Calculated properties

At the RPBE level, GaTaCGe in R3m (on the lattice of GaVCGe) shows a N(E) within ~0.2 eV of E<sub>F</sub> of 0.381 states/eV per atom and a mean carrier speed at the Fermi energy of 7.089 10⁵ m/s.
At the PBEsol level, Pb2AuSbS4 in Pmmm (at 1.5 GPa) shows a N(E) within ~0.2 eV of E<sub>F</sub> of 0.158 states/eV per atom.
At the LDA level, Sc<sub>2</sub>Bi<sub>2</sub>As<sub>3</sub>Br<sub>3</sub> in C2/m (on the lattice of Sc2Bi2As3I3) shows a N(E) within ~0.2 eV of E<sub>F</sub> of 0.139 states/eV per atom.
According to PBE, AgSn<sub>2</sub> in Fm-3m (remark: doubtful) has a N(E) within ~0.2 eV of E<sub>F</sub> of 0.565 states/eV per atom and a mean carrier speed at the Fermi energy of 9.952 10⁵ m/s.